Al<sub>3</sub>CoRhRu (11-20) (space group No. 156), 6.2 Å thick layer by r2SCAN meta-GGA -> mean density of states in a window of roughly ±0.2 eV centred on E<sub>F</sub> 0.588 states/eV per atom